Calculated properties

According to DFT-r2SCAN, BaNi₃Si₂ in C2/m, #12 has a mean Ba Bader volume of 26.7 Å³, a mean Ni Bader volume of 14.0 Å³ and a mean Si Bader volume of 17.9 Å³.
According to DFT-r2SCAN, Y5P4Se in C2/m has a bulk resistivity times mean free path along the axis where the product is largest of 36.7 ×10⁻¹⁶ Ω m².
At the r²SCAN+U level, strontium copper oxychloride (Sr₂CuO₂Cl₂) in I4/mmm, #139 shows a minimum Cu–O interatomic distance of 1.99 angstrom, a minimum Sr–O interatomic distance of 2.60 angstrom and a minimum Cu–Cl interatomic distance of 2.86 angstrom.
According to DFT-r2SCAN, Na₃BiV₂O₈ in P2₁/c, #14 has a ⟨q_Bader⟩(Na) of 0.89 e, a ⟨q_Bader⟩(Bi) of 2.07 e, a ⟨q_Bader⟩(V) of 2.24 e and a ⟨q_Bader⟩(O) of -1.15 e.
At the r²SCAN+rVV10 level, Ba₂GaGeAs in Pmmn, #59 shows a cell volume per atom of 31.2 Å³/atom.
According to DFT-r2SCAN, Li₃BiMg₂O₆ in C2/m, #12 has a hole eff. mass (8° from ab-plane normal) of 1.3 m_e, a hole band mass in a direction inclined at 8° to [100] of 3.7 m_e and an effective mass of holes in the b direction of 5.5 m_e.
At the r²SCAN+rVV10 level, C₃H₄N₄O in P2₁/c, #14 shows a hole band mass in a direction inclined at 11° to [100] of 3.6 m_e, a hole eff. mass (11° from ab-plane normal) of 8.5 m_e and an effective mass of holes in the b direction of 32 m_e.
According to DFT-r2SCAN, CoPtAl₂ in P4/mmm, #123 has a magnetic moment at the Co site of 1.02 μ_B and a magnetic moment at the Pt site of 0.05 μ_B.